| Compound | Space group | Case | Theory | Remark | Electron effective mass [m_0] |
|---|---|---|---|---|---|
| ordered Zr$_{0.5}$Ti$_{0.5}$O$_{2}$ | Pc | -2.4% (010) biaxial strain | PBEsol | - | 1.97 |
| ordered In$_{0.25}$Ga$_{0.75}$N | P3m1 | ε = -3% along [0001], all other strain components zero | mBJ | - | 0.23 |
| Ca$_{3}$Ba$_{2}$As$_{2}$O$_{2}$ | I4/mmm | - | PBEsol | - | 0.55 |
| VInSr$_{2}$O$_{6}$ | Fm$\bar{3}$m | - | mBJ | doubtful | 3.44 |
| Pb2Ge2Se2TeS | Pm | - | PBE | - | 0.36 |
| Al$_{3}$Ga$_{2}$InN$_{6}$ | Cm | - | PBEsol | - | 0.24 |
| NaBS2 | R3m | - | SCAN | - | 0.23 |
| SnTiCa$_{2}$O$_{6}$ | Pmm2 | under 8 GPa pressure | PBE | doubtful | 1.25 |
| Hf$_{2}$N$_{2}$O | Cmc2$_{1}$ | - | r²SCAN | - | 0.88 |
| Ga$_{7}$P$_{6}$As | Imm2 | +2% [100] uniaxial strain | PBE | - | 0.08 |
| ordered WS$_{0.75}$Se$_{1.25}$ | P3m1 | +1% (0001) biaxial strain | r2SCAN+D3(BJ) | - | 0.40 |
| Al$_{2}$In$_{2}$AsSb$_{3}$ | Pmm2 | - | LDA (VWN) | doubtful: the gap is so narrow that the bands may be inverted | 0.03 |
| SnHgS$_{2}$ | P$\bar{6}$m2 | - | r2SCAN+rVV10 | doubtful: the gap is so narrow that the bands may be inverted | 0.18 |
| BaSnF6 | R-3 | - | PBE | - | 0.64 |
| YCl$_{3}$ | - | two-dimensional crystal, biaxial in-plane strain ε = +1.5% | r²SCAN | - | 2.56 |
| Ga$_{5}$YN$_{6}$ | P$\bar{3}$m1 | - | revTPSS | - | 0.27 |
| Pb3Zr2TiO9 | Amm2 | -4.5% biaxial strain in the (100) plane, other dimensions held | r²SCAN | - | 1.27 |
| K2PdC2 | P-3m1 | - | LDA | - | 0.37 |
| spinel Rh$_{2}$MgO$_{4}$ | - | - | PBEsol | - | 0.57 |
| Sn$_{3}$ZrS$_{7}$Te | R3m | - | PBE | doubtful: the gap is so narrow that the bands may be inverted | 0.59 |
| 2H-PbI$_{2}$ | - | -3.6% equibiaxial strain in (0001), other strain components zero | PBEsol+D3(BJ) | - | 0.25 |
| Al$_{2}$ScYO$_{6}$ | P$\bar{3}$m1 | +1% equibiaxial strain in (10$\bar{1}$0), other strain components zero | PBE | - | 0.41 |
| BiLi$_{2}$PF$_{12}$ | P$\bar{1}$ | keeping the Li$_{2}$BiAsF$_{12}$ lattice | PBE | doubtful | 2.09 |
| ordered Rb$_{0.5}$Na$_{0.5}$H | P4/mmm | - | PBE | - | 0.49 |
| GaAl2Sb3 | I-4m2 | -0.5% uniaxial strain along [001] | r²SCAN | - | 0.13 |
| ZrGe2SiO8 | C2 | - | PBEsol | - | 0.64 |
| orthorhombic ZnSiN$_{2}$ | - | +1% (001) biaxial strain | TPSS | - | 0.34 |
| AlInCdO$_{4}$ | R3m | +1.5% equibiaxial strain in (0001), other strain components zero | PBEsol | - | 0.20 |
| ZrLi$_{2}$SO$_{6}$ | R3 | - | r²SCAN | - | 0.90 |
| TaScO$_{4}$ | P$\bar{4}$m2 | - | BLYP | doubtful | 0.67 |
| ZrIn$_{2}$PbO$_{6}$ | R32 | - | PBE | - | 0.91 |
| ordered Hf$_{0.5}$Zr$_{0.5}$Cl$_{4}$ | P$\bar{1}$ | - | optB88-vdW | doubtful | 5.14 |